Calculated properties

| Crystal | Space group | System | Method | Remark | Result |
|---|---|---|---|---|---|
| ordered AlAs0.2Sb0.8 | R3m | - | mBEEF | - | hole mass (harmonic mean over directions) 0.229 m_e |
| CsSnF2Br | Cm | [010] axis strained uniaxially by +1.5% | GGA-PBEsol | - | lowest optical phonon at the zone centre (negative if imaginary) 45.37 cm⁻¹; mean electronic relative permittivity 3.257; long-wavelength refractive index (mean over directions) 1.805 |
| HfRh2Pt | P4/mmm | - | SCAN | doubtful: it includes the strain energy of another functional's geometry | formation energy -1.1 eV/atom |
| Nb6VZn | I4/mmm | - | r2SCAN+SOC | - | volume 17 Å³/atom |
| ordered CdS0.5Te0.5 | R3m | - | r²SCAN | - | calculated smallest direct gap 0.464 eV |
| ordered GaSe0.5S0.5 | R3m | +1% isotropic strain within the (0001) plane | r2SCAN+rVV10 | - | calculated smallest direct gap 1.506 eV |
| AgLu2AsSe2 | I-4m2 | - | r²SCAN | - | density 6.388 g/cm³; mean distance to the nearest neighbour 2.680 Å; lattice constant a 4.467 Å; lattice constant c 17.99 Å; mean distance from the Lu site to its 4 nearest neighbours 2.700 Å |
| Rh4GaAlSn2 | Pmmm | - | BLYP | doubtful: it includes the strain energy of another functional's geometry | formation energy -0.3 eV/atom |